Calculated properties

the gas-phase dissociative ionization e⁻ + SiHBrI → SiHBr⁺ + I + 2 e⁻ | ωB97M-V//ωB97X-D3(BJ) (remark: not checked against measurements) | reaction threshold energy from thermochemistry at 0 K 10.72 eV
cubic Pt₃O₄ [Pm3̄n], r2SCAN structure | r²SCAN + Boltzmann transport with a constant mean free path (remark: this method missed its lab check; the bands' parts of the mean Hall coefficient nearly cancel, so unequal scattering could change even its sign) | 295 K Hall concentration (unsigned, from the mean Hall coefficient) 6.22 ×10²² cm⁻³ | Hall-effect mobility at 295 K per nm of carrier mean free path 0.600 cm²/Vs
α-cristobalite SiO2(101) with 4.9 single silanols per nm², reaction O-AlEt2* + H → O-AlEt(CH2CH2)* + H2 (hydrogen abstraction by a radical; following O-H* + AlEt3 → O-AlEt2* + C2H6; the grafted Al is bonded to one O and one OH of the surface), 1.63 nm² cell | r²SCAN+rVV10 (remark: not checked against measurements; no other adsorption site was searched) | adsorption energy E_ads of the reactant (negative = exothermic) -0.03 eV
a-SiOₓ with x = 1.5 and one extra Na atom, charge +1, mean over cells | r²SCAN+rVV10 on r²SCAN geometries (remark: not checked against measurements; the glass is a bond-switching model) | effective migration barrier over 10 Å, measured from the lowest site 0.43 eV
rutile GeO₂ [P4₂/mnm], N on the O site, charge +2, spin 1/2, about C1 symmetry, nucleus: O with 3 Ge at 1.84 to 1.90 Å, 2.47 Å from the atom with the most spin | PBEsol on HSE06 geometries (remark: this charge is never the stable one) | isotropic ¹⁷O hyperfine constant A_iso 1.31 MHz | ¹⁷O axial hyperfine parameter b with A∥ = a + 2b -2.90 MHz | nuclear quadrupole coupling constant of ¹⁷O 7.51 MHz | spin-up minus spin-down electron count in the atom's Voronoi cell 0.017 electrons
surface reaction IrCl₃(ads) + Zn(ads) → IrCl₂(ads) + ZnCl(ads) on Ir(111) | harmonic transition-state theory on optB88-vdW//rev-vdW-DF2 (remark: the same calculation in rev-vdW-DF2 missed its lab check on barriers; a bond is so stretched that an adsorbate may be little more than its pieces; the saddle is only one stage's, and another may be higher; DFT didn't follow the whole path) | 300 °C reverse rate constant per site at unit coverages, log10(k/s⁻¹) 5.7
LuCuAs2 [P4/nmm], r2SCAN structure | PBEsol | ρλ along the a axis at constant λ 13.2 ×10⁻¹⁶ Ω m² | resistivity–mean free path product for transport along c, constant-λ approximation 129 ×10⁻¹⁶ Ω m² | ratio λ/⟨σ⟩ of mean free path to direction-averaged conductivity (constant λ) 18.9 ×10⁻¹⁶ Ω m²
the gas-phase dissociation GeCl2(NEtMe)⁻ → GeCl(NEtMe) + Cl⁻ | ωB97M-V//ωB97X-D3(BJ) (remark: not checked against measurements) | E_diss at 0 K 1.44 eV
decomposition of adsorbed Ru(PF₂)(PF₃)₂ to adsorbed Ru(PF₃)₂ and adsorbed PF₂ on the Ru(0001) surface | r²SCAN+rVV10//rev-vdW-DF2 (remark: the same calculation in rev-vdW-DF2 missed its lab check) | forward activation barrier from the adsorbed reactant 0.62 eV
tetragonal Ta₄N₅ [I4/m], Si interstitial | PBEsol on r²SCAN geometries (remark: not checked against measurements) | heat of solution of Si from bulk silicon 2.08 eV
TiN (100), bare, (2,4-dimethylpentadienyl)(ethylcyclopentadienyl)ruthenium adsorbed on a full inhibitor layer of aniline (bound by aniline → C6H6N* + ½ H2; 4.5 per nm²), less one molecule per cell,, 1.78 nm² cell | transition-state theory on rev-vdW-DF2//r²SCAN+rVV10 (remark: not checked against measurements; its electronic state is in doubt; with estimated vibrations) | log10 of the molecular desorption rate constant in s⁻¹ at 150 °C 12.3
orthorhombic IrIn₂ [Fddd], r2SCAN structure, axes a < b < c | r²SCAN + Boltzmann transport with a constant mean free path (remark: this method missed its lab check; the bands' parts of the mean Hall coefficient nearly cancel, so unequal scattering could change even its sign) | normal Hall coefficient at 295 K (low field along a, negative for n-type conduction) -1.12 ×10⁻¹⁰ m³/C | ordinary R_H (B ∥ b, B → 0, 295 K) 3.96 ×10⁻¹⁰ m³/C | weak-field ordinary Hall constant at 295 K for a c-axis field (positive if hole-like) 0.435 ×10⁻¹⁰ m³/C | low-field ordinary Hall constant at 295 K, averaged over field directions (positive if hole-like) 1.09 ×10⁻¹⁰ m³/C
thermal ALD of molybdenum on Mo(110) with Mo(CH₂CHCHCH₂)₃ as the precursor, followed by HI and then H₂, doses: 10 Pa for 2 s then 100 Pa for 10 s then 100 Pa for 10 s, with 5 s purges | a mean-field microkinetic model on optB88-vdW//rev-vdW-DF2 (worse than guessing on published processes) (remark: this model missed its lab check; the precursor already loosens a ligand as it lands; the model has no sink for the precursor's carbon, so any that stays limits growth; no growth of Mo, with solid MoC favoured; that may be false, as this functional puts deposition too far uphill) | net Mo atom uptake per ALD cycle at 100 °C 0.00 atoms/nm²
scission of surface-bound SiH₃CH₂CHCH₂ into surface-bound CH₂CHCH₂ and SiH₃ on the Co/Si termination of CoSi(100) | r²SCAN+rVV10//rev-vdW-DF2 (remark: not checked against measurements; the slab's lower magnetic state isn't used) | reaction energy for separately adsorbed reactants and products -0.30 eV
tetragonal SrAu₂Al₂ [P4/nmm], r2SCAN structure | r²SCAN + Boltzmann transport with a constant mean free path (remark: not checked against measurements) | transverse ordinary magnetoresistance Δρ/ρ_0 (three-axis mean, B × mean free path = 100 T·nm) 2.9 % | transverse ordinary magnetoresistance Δρ/ρ_0 (three-axis mean, B × mean free path = 1000 T·nm) 88 % | relative resistivity change from orbital motion in a longitudinal magnetic field, averaged over three axes at Bℓ = 100 T nm 1.3 % | relative resistivity change from orbital motion in a longitudinal magnetic field, averaged over three axes at Bℓ = 1000 T nm 19 %
H⁺ + CF₂C + 2e⁻ channel in electron ionization of gaseous CF₂=CH, parent molecule: 2,2-difluorovinyl radical | B2GP-PLYP-D3(BJ)//ωB97X-D3(BJ) (remark: not checked against measurements) | reaction threshold energy from thermochemistry at 0 K 17.97 eV
Ge(100)-(2×1)-H phase with all dimers doubly occupied as H–Ge–Ge–H, band of the antisymmetric C-H stretch of CH3 bonded to N (the higher in wavenumber of 2 such; 3 modes per cell) at the reacting site after the step Ge-H* + Hf(NMe2)4 → Ge-Hf(NMe2)3* + HNMe2, 1.3 nm² cell | rev-vdW-DF2 (remark: not checked against measurements; the product may have lower forms) | per-cell infrared absorption intensity for light polarized normal to the surface 4.8 km/mol
In-Ga-Zn oxide (amorphous, 1:3:2 metal atomic ratio), O atom (bonded to 2 Ga and 1 Zn; 2.48 Å from the defect) at an O vacancy holding one H (charge -1; as H on metal; the missing O was bonded to 1 In and 3 Ga; nearest metals Ga at 1.8 Å, Ga at 2.2 Å, In at 2.2 Å, Ga at 2.4 Å and Ga at 3.0 Å) | r2SCAN (remark: such values missed their lab check; a learned potential made the glass; metals trap two of the electrons, and in HSE06 such forms are almost never as stable as charge +1; includes a lasting rearrangement of the glass; the sign means little, as η is near 1) | ¹⁷O quadrupolar coupling constant C_Q 5.28 MHz | η_Q 0.94
monoclinic (P21/c) Hf₀.₅Zr₀.₅O₂ with Al on 6.25% and Ga on 6.25% of cation sites and compensating vacancies on 3.12% of O sites, stress-free, one quasi-random Hf14Zr14Al2Ga2O62 cell | r²SCAN+rVV10 | average AIM (Bader) charge of Al 2.59 e | average AIM (Bader) charge of Hf 2.72 e | average AIM (Bader) charge of Zr 2.67 e | average AIM (Bader) charge of Ga 2.00 e | average AIM (Bader) charge of O -1.36 e
amorphous InGaZnO4 (cooled at 3 K/ps), O atom (bonded to 2 Ga and 1 Zn at 1.89 to 2.02 Å), defect-free, quenched sample 3 | HSE06 on r²SCAN geometries (remark: such values missed their lab check; a learned potential made the glass) | ¹⁷O quadrupolar coupling constant C_Q -1.88 MHz
gas-phase dissociation MoO2Cl(NEtMe)⁻ → MoOCl(NEtMe)⁻ + O | ωB97M-V//ωB97X-D3(BJ) (remark: not checked against measurements) | E_diss at 0 K 6.64 eV
gaseous SiMe2, name: dimethylsilicon | binary-encounter-Bethe (BEB) theory on Hartree-Fock orbitals with an ωB97M-V threshold (remark: not checked against measurements) | rate coefficient for ionization by electron impact (Maxwell–Boltzmann distribution, k_BT_e = 2 eV) 6.2e-16 m³/s | rate coefficient for ionization by electron impact (Maxwell–Boltzmann distribution, k_BT_e = 3 eV) 3.6e-15 m³/s | rate coefficient for ionization by electron impact (Maxwell–Boltzmann distribution, k_BT_e = 5 eV) 1.8e-14 m³/s | rate coefficient for ionization by electron impact (Maxwell–Boltzmann distribution, k_BT_e = 10 eV) 8e-14 m³/s
Pca2_1 HfO₂:(La,Al) with 6.25% La and 6.25% Al on the cation sublattice and 3.12% charge-compensating V_O on the O sublattice, stress-free, one quasi-random Hf28La2Al2O62 cell, lowest unconstrained path found for polarization reversal in 32 formula units | PBEsol (remark: not checked against measurements; the polar phase is strongly distorted; the path passes a structure below both polar states) | ferroelectric switching barrier 13.4 meV per formula unit
aqueous conversion of [Pb(C3H4N2)(OH)(H2O)2]⁺ (seesaw, singlet, ligand bound by 1 ring N, protonated at ring N) to [Pb(C3H4N2)(OH)(H2O)]⁺ (trigonal pyramidal, singlet, ligand bound by 1 ring N, protonated at ring N), balanced by liquid water; ligand, in any protonation state: pyrazole | ωB97M-V/SMD//B3LYP-D4 with 12 explicit outer waters and a learned potential's vibrations (remark: not checked against measurements; unsure by about 10 kJ/mol) | standard-state Gibbs free energy change (25 °C) 11.0 kJ/mol
reaction AlCpI2* → AlCpI* + I* on Al-terminated θ-CuAl2(001) | RPBE//rev-vdW-DF2 | saddle-point energy with respect to the gaseous reactant -0.88 eV
monoclinic ordered Sc₀.₁₂₅Al₀.₈₇₅N [Cm], Sn on the Al site, an ordered alloy, on the 2a site with 4 N neighbours at a mean 1.91 Å | r2SCAN | nearest-neighbor Sn-N distance (charge state -1) 2.13 Å | displacement of Sn from the lattice site in charge state -1 0.24 Å
H-terminated Si(111) (one H per top Si atom) with 5.2 HCl per nm² adsorbed, reaction HCl(g) → HCl(surface, split or whole), 1.15 nm² cell | rev-vdW-DF2//r²SCAN+rVV10 (remark: r2SCAN+rVV10 missed its lab check on metals; a rebuilt layer, which a real surface needn't reach) | cumulative average reaction energy up to this coverage, starting from zero -0.66 eV | mean differential reaction energy over the coverage step from 3.5 per nm² to this coverage -0.69 eV
hexagonal AlN [P6₃mc], gallium on the aluminum sublattice at a threading mixed dislocation with b = 1/3⟨11-23⟩, Burgers vector 1/3⟨11-23⟩, line along [0001], glide plane (1-100), lowest core structure found, one defect per 10.0 Å of line | r2SCAN (remark: this method missed its lab check in Si; may not be converged with the cell's size) | segregation energy to the dislocation with E_F at VBM + 0.9 eV, sign chosen so that positive means attraction 0.30 eV | segregation energy to the dislocation with E_F at VBM + 3.58 eV, sign chosen so that positive means attraction 1.75 eV
thermal ALD of Ni2Si on Ni-terminated δ-Ni2Si(100) (axes b < a < c) from NiCp2, then SiH3CH3, doses: 10 Pa for 2 s then 100 Pa for 10 s, with 5 s purges | a mean-field microkinetic model on optB88-vdW//rev-vdW-DF2 (worse than guessing on published processes) (remark: this model missed its lab check; the model has no sink for the precursor's carbon, so any that stays limits growth; saturation is unsure, as dense layers rebuild the surface; no growth of Ni2Si, with solid C favoured; that may be false, as this functional puts deposition too far uphill) | net Ni atom uptake per ALD cycle at 400 °C 0.00 atoms/nm² | net Si atom uptake per ALD cycle at 400 °C 0.00 atoms/nm²
gas-phase Si₂H₆ activation by Ir(acac)(CO) via oxidative addition to form Ir(SiH₃)₂(acac)(CO), acac: acetylacetonate | ωB97M-V//ωB97X-D3(BJ) (remark: this method missed its lab check on transition metals' reaction enthalpies) | enthalpy of reaction at 298 K -291.9 kJ/mol | reaction Gibbs free energy (T = 100 °C, p = 1 bar) -227.3 kJ/mol | reaction Gibbs free energy (T = 200 °C, p = 1 bar) -209.5 kJ/mol | reaction Gibbs free energy (T = 300 °C, p = 1 bar) -191.7 kJ/mol | reaction Gibbs free energy (T = 400 °C, p = 1 bar) -174.1 kJ/mol
tetragonal In [I4/mmm], body-centred tetragonal structure, in tension along [110], other stresses relaxed | r2SCAN (remark: in r2SCAN the structure is unstable, or nearly so, even before it's strained; past the peak, where the crystal may have given way) | interatomic distance for the most elongated In–In neighbor pair under 2.8% tensile strain 3.276 Å
In-Ga-Zn oxide (amorphous, 4:2:3 metal atomic ratio), O atom (bonded to 1 Ga and 2 Zn at 1.82 to 1.92 Å), defect-free, quenched sample 3 | r2SCAN (remark: such values missed their lab check; a learned potential made the glass; the sign means little, as η is near 1) | ¹⁷O quadrupolar coupling constant C_Q -4.66 MHz | η_Q 0.94